First-principles data

Calculations on hexagonal K₂NaSe₂Br in P6₃/mmc, No. 194 with r²SCAN+rVV10 yield an E_f of -1.34 eV/atom.